Simulation summary

## La2YMgO5Cl in Pcca
r2SCAN+rVV10 results
crystal density: 5.50 g/cm^3
E_hull (compound itself excluded from the hull): 123 meV per atom
cohesive energy: 6.49 eV per atom

## BeReTi2 in P4/mmm, tetragonal
DFT (r2SCAN) results
crystal density: 8.57 g/cm^3
E_hull (compound itself excluded from the hull): 26 meV per atom
cohesive energy: 5.51 eV per atom
Fermi-level density of states: 0.62 per eV per atom

## ordered Mg0.8Cd0.2O in C2/m, monoclinic
DFT (r2SCAN) results
crystal density: 4.77 g/cm^3
E_hull (compound itself excluded from the hull): 61 meV per atom
cohesive energy: 4.79 eV per atom

## FeAsO4 in P3_121, trigonal
r2SCAN+U results
crystal density: 3.66 g/cm^3
E_hull (compound itself excluded from the hull): 27 meV per atom
measured: FeAsO4 (monoclinic, P21/c): density 4.32 g/cm³ (single crystal, specific gravity)

## CrNb31Ge15B in Cm, monoclinic
DFT (r2SCAN) results
crystal density: 8.31 g/cm^3
E_hull (compound itself excluded from the hull): 40 meV per atom
cohesive energy: 6.05 eV per atom
Fermi-level density of states: 0.38 per eV per atom

## NaSr5Ca2MnMo7O32 in P2
r2SCAN+rVV10 results
crystal density: 4.47 g/cm^3
E_hull (compound itself excluded from the hull): 22 meV per atom
cohesive energy: 5.80 eV per atom

## WTa27ZnSi8N40 in R3m, rhombohedral
DFT (r2SCAN) results
crystal density: 11.80 g/cm^3
E_hull (compound itself excluded from the hull): 71 meV per atom
cohesive energy: 7.12 eV per atom

## Cu3TlO4 in P4/mmm, tetragonal
r2SCAN+U+rVV10 results
crystal density: 7.10 g/cm^3
E_hull (compound itself excluded from the hull): 153 meV per atom

## Mg3Se2S in C2
r2SCAN+rVV10 results
crystal density: 2.93 g/cm^3
E_hull (compound itself excluded from the hull): 39 meV per atom
cohesive energy: 3.83 eV per atom

## MgSr2SbO5F in Pc, monoclinic
DFT (r2SCAN) results
crystal density: 5.42 g/cm^3
E_hull (compound itself excluded from the hull): 32 meV per atom
cohesive energy: 5.08 eV per atom

## TlPd4Sb12 in Im-3, cubic
DFT (r2SCAN) results
crystal density: 7.95 g/cm^3
E_hull (compound itself excluded from the hull): 14 meV per atom
cohesive energy: 3.10 eV per atom
Fermi-level density of states: 0.58 per eV per atom

## B82-AlZr2 in P6_3/mmc, hexagonal
DFT (r2SCAN) results
crystal density: 5.64 g/cm^3
E_hull (compound itself excluded from the hull): 11 meV per atom
cohesive energy: 5.38 eV per atom
Fermi-level density of states: 0.84 per eV per atom
measured: AlZr2 (phase not stated): density 5.654 g/cm³ (X-ray density)